crystal	theory	G-modulus [GPa]	Young's modulus E [GPa]
farringtonite-type cobalt orthophosphate	r²SCAN+U	35	92